Simulation summary

Crystal; System; Method; Remark; Result
OH-terminated amorphous SiO2 (4.1 OH nm⁻²); "C atom (in C4H8O; bonded to 2 H and 2 C; C-C 1.52 Å) of reacted butanal (inserted into a surface Si-O bond), coverage 0.69 per nm²"; HSE06 ΔSCF on r2SCAN+rVV10 geometries; "not checked against measurements; one small patch, and a learned potential made the glass; the surface is metastable, as it has a lower form; other products may be lower"; core-level C 1s binding-energy shift (relative to C bonded to 2 H and 2 C in gaseous butanal, 1.52 and 1.52 Å from its heavy neighbours) -0.68 eV
wurtzite aluminium nitride; C_N–Si_Al center, charge 0, atom: C with 1 Si at 1.78 Å and 3 Al at 1.93 to 1.95 Å, part of the defect; r2SCAN ΔSCF; such values missed their lab check; "core-level C 1s binding-energy shift (relative to C on N's site at charge -1) 1.26 eV; initial-state part of the C 1s shift (relative to C on N's site at charge -1) 1.19 eV; final-state (screening) part of the C 1s shift (relative to C on N's site at charge -1) 0.07 eV"